Simulation summary

At the ωB97M-V//ωB97X-D3(BJ) level, the gas-phase dissociative ionization e⁻ + Ta(O)H(OiPr)2 → TaO(OiPr)2⁺ + H + 2 e⁻ (remark: not checked against measurements) shows an Eth (thermochemical, 0 K) of 10.55 eV.
According to r2SCAN-D4//ωB97X-D3(BJ), F⁻ formation from gaseous GaFBr by electron-induced ion-pair dissociation, leaving GaBr⁺ (remark: not checked against measurements) has an Eth (thermochemical, 0 K) of 9.59 eV.
According to B2GP-PLYP-D3(BJ)//ωB97X-D3(BJ), the gas-phase dissociative electron attachment e⁻ + IrCp(PH3) → Ir(PH3)⁻ + Cp (remark: not checked against measurements; a ground state's spin is unsure) has an Eth (thermochemical, 0 K) of 2.67 eV.
At the B2GP-PLYP-D3(BJ)//ωB97X-D3(BJ) level, the polar dissociation of an isolated HfCl₃(NCO) molecule to HfCl₃⁺ and NCO⁻ by electron impact (remark: not checked against measurements) shows an Eth (thermochemical, 0 K) of 9.78 eV.
At the CCSD(T)//ωB97X-D3(BJ) level, the gas-phase ion-pair formation e⁻ + P(SiH3) → P⁻ + SiH3⁺ + e⁻ (remark: not checked against measurements) shows an Eth (thermochemical, 0 K) of 9.95 eV.
At the PBE0-D3(BJ)//ωB97X-D3(BJ) level, the gas-phase DEA reaction SnH₂Br₂ + e⁻ → SnHBr₂⁻ + H (remark: not checked against measurements) shows an Eth (thermochemical, 0 K) of -0.37 eV.
At the ωB97M-V//ωB97X-D3(BJ) level, dissociative electron capture by gaseous OsF₆ to give OsF₅ + F⁻ (remark: not checked against measurements) shows an Eth (thermochemical, 0 K) of -0.07 eV.
According to B2GP-PLYP-D3(BJ)//ωB97X-D3(BJ), the gas-phase dissociative ionization e⁻ + PtH2 → PtH + H⁺ + 2 e⁻ (remark: not checked against measurements; includes a large, rough spin-orbit shift) has an Eth (thermochemical, 0 K) of 16.57 eV.
At the PBE0-D3(BJ)//ωB97X-D3(BJ) level, the gas-phase dissociative ionization e⁻ + HfI(NMe2)3 → HfI(NMe2)2 + NMe2⁺ + 2 e⁻ (remark: not checked against measurements; a ground state's spin is unsure; the ion is taken intact, though it has a lower isomer) shows an Eth (thermochemical, 0 K) of 12.81 eV.
At the r2SCAN-D4//ωB97X-D3(BJ) level, the gas-phase DEA reaction AsOF₂ + e⁻ → AsF₂⁻ + O (remark: not checked against measurements) shows an Eth (thermochemical, 0 K) of 2.59 eV.
According to CCSD(T)//ωB97X-D3(BJ), the gas-phase dissociative electron attachment e⁻ + AlH2(NEtMe2) → AlH(NEtMe2) + H⁻ (remark: not checked against measurements) has an Eth (thermochemical, 0 K) of 1.77 eV.
At the B2GP-PLYP-D3(BJ)//ωB97X-D3(BJ) level, the gas-phase dissociative electron attachment e⁻ + ZrCl3(OtBu) → ZrCl3⁻ + OtBu (remark: not checked against measurements; a ground state's spin is unsure; spin-contaminated) shows an Eth (thermochemical, 0 K) of 4.04 eV.
At the PBE0-D3(BJ)//ωB97X-D3(BJ) level, the gas-phase EI fragmentation MoBr₂ + e⁻ → [MoBr]⁺ + Br + 2e⁻ (remark: not checked against measurements) shows an Eth (thermochemical, 0 K) of 11.37 eV.
At the B2GP-PLYP-D3(BJ)//ωB97X-D3(BJ) level, the gas-phase dissociative ionization e⁻ + AsH(OH) → As(OH)⁺ + H + 2 e⁻ (remark: not checked against measurements) shows an Eth (thermochemical, 0 K) of 11.09 eV.
According to ωB97M-V//ωB97X-D3(BJ), the gas-phase dissociative electron attachment e⁻ + SnH2(OMe) → SnH(OMe)⁻ + H (remark: not checked against measurements) has an Eth (thermochemical, 0 K) of 0.60 eV.
According to r2SCAN-D4//ωB97X-D3(BJ), the gas-phase electron-impact dissociative ionization Mn(CO)₅ + e⁻ → CO⁺ + Mn(CO)₄ + 2e⁻ (remark: not checked against measurements; the double hybrid and the other functionals disagree; a ground state's spin is unsure) has an Eth (thermochemical, 0 K) of 15.88 eV.
At the B2GP-PLYP-D3(BJ)//ωB97X-D3(BJ) level, dissociative electron capture by gaseous AlCl₂Br to give AlCl₂ + Br⁻ (remark: not checked against measurements) shows an Eth (thermochemical, 0 K) of 0.96 eV.
At the B2GP-PLYP-D3(BJ)//ωB97X-D3(BJ) level, the gas-phase EI fragmentation As₂H₄ + e⁻ → [AsH₂AsH]⁺ + H + 2e⁻ (parent molecule: diarsane) (remark: this method's mean absolute error is over its lab check's limit) shows an Eth (thermochemical, 0 K) of 11.04 eV.
According to PBE0-D3(BJ)//ωB97X-D3(BJ), the gas-phase electron-impact dissociative ionization MoH(CO)₃ + e⁻ → CO⁺ + MoH(CO)₂ + 2e⁻ (remark: not checked against measurements) has an Eth (thermochemical, 0 K) of 15.63 eV.
At the B2GP-PLYP-D3(BJ)//ωB97X-D3(BJ) level, the gas-phase dissociative electron attachment e⁻ + Cu(NH2)(acac) → Cu(NH2)⁻ + acac (acac: acetylacetonato) (remark: not checked against measurements) shows an Eth (thermochemical, 0 K) of 1.99 eV.
At the PBE0-D3(BJ)//ωB97X-D3(BJ) level, the gas-phase dissociative ionization e⁻ + Ru(CO)3(CNMe) → Ru(CO)2(CNMe)⁺ + CO + 2 e⁻ (CNMe: methyl isocyanide) (remark: not checked against measurements) shows an Eth (thermochemical, 0 K) of 8.38 eV.
At the ωB97M-V//ωB97X-D3(BJ) level, the gas-phase dissociative ionization e⁻ + WCp2H → WCp2 + H⁺ + 2 e⁻ (remark: not checked against measurements) shows an Eth (thermochemical, 0 K) of 16.44 eV.
According to PBE0-D3(BJ)//ωB97X-D3(BJ), the gas-phase dissociative ionization e⁻ + TeH(SMe) → TeH⁺ + SMe + 2 e⁻ (remark: not checked against measurements) has an Eth (thermochemical, 0 K) of 11.14 eV.
According to r2SCAN-D4//ωB97X-D3(BJ), gas-phase CrO₂(NH₂)⁺ production via e⁻ + CrO₂(NH₂)₂ → CrO₂(NH₂)⁺ + NH₂ + 2e⁻ (remark: not checked against measurements; a structure keeps a stray imaginary mode) has an Eth (thermochemical, 0 K) of 12.27 eV.
At the r2SCAN-D4//ωB97X-D3(BJ) level, the gas-phase dissociative ionization e⁻ + GaEt2 → GaEt + C2H5⁺ + 2 e⁻ (remark: not checked against measurements) shows an Eth (thermochemical, 0 K) of 9.54 eV.
At the B2GP-PLYP-D3(BJ)//ωB97X-D3(BJ) level, the gas-phase dissociative ionization e⁻ + MgCl(OtBu) → MgCl + OtBu⁺ (rearranged) + 2 e⁻ (remark: not checked against measurements) shows an Eth (thermochemical, 0 K) of 9.97 eV.
At the PBE0-D3(BJ)//ωB97X-D3(BJ) level, the gas-phase dissociative ionization e⁻ + AlPhCl → AlCl⁺ + Ph + 2 e⁻ (remark: not checked against measurements) shows an Eth (thermochemical, 0 K) of 11.11 eV.
At the r2SCAN-D4//ωB97X-D3(BJ) level, Cl⁻ formation from gaseous PH₂Cl by electron-induced ion-pair dissociation, leaving PH₂⁺ (remark: not checked against measurements) shows an Eth (thermochemical, 0 K) of 9.84 eV.
At the PBE0-D3(BJ)//ωB97X-D3(BJ) level, the electron-induced loss of a singly charged fluorine cation from gas-phase ReF₅ leaving neutral ReF₄ and 2 free electrons (remark: not checked against measurements) shows an Eth (thermochemical, 0 K) of 21.41 eV.
At the PBE0-D3(BJ)//ωB97X-D3(BJ) level, the gas-phase DEA reaction OsOCl₃ + e⁻ → OsOCl₂⁻ + Cl (remark: not checked against measurements) shows an Eth (thermochemical, 0 K) of 0.32 eV.
At the r2SCAN-D4//ωB97X-D3(BJ) level, the gas-phase EI fragmentation AsO₂ + e⁻ → [AsO]⁺ + O + 2e⁻ (remark: not checked against measurements) shows an Eth (thermochemical, 0 K) of 12.43 eV.
At the CCSD(T)//ωB97X-D3(BJ) level, the gas-phase ion-pair formation e⁻ + Mo(Me-amd) → Mo⁺ + Me-amd⁻ + e⁻ (Me-amd: N,N'-dimethylacetamidinato) (remark: not checked against measurements) shows an Eth (thermochemical, 0 K) of 8.09 eV.